Simulation summary

r²SCAN gives orthorhombic LaMg2Ru [Pnma] a ρλ along the worst axis of 31.3 ×10⁻¹⁶ Ω m².